crystal & symmetry & system & functional & remark & result \\
\hline
α-Al2O3 & R-3c & As on Al's site, neutral, 1e20 defects/cm³, averaged over directions & r2SCAN + T-matrix and Boltzmann transport & this method missed its lab check & reduction of the lattice thermal conductivity at 300 K 25 %; added thermal resistivity at 300 K 8.6 m K/kW \\
gaseous H2 & - & name: hydrogen & CCSD(T)//ωB97X-D3(BJ) & - & vertical ionization energy 16.39 eV; adiabatic ionization energy 15.38 eV \\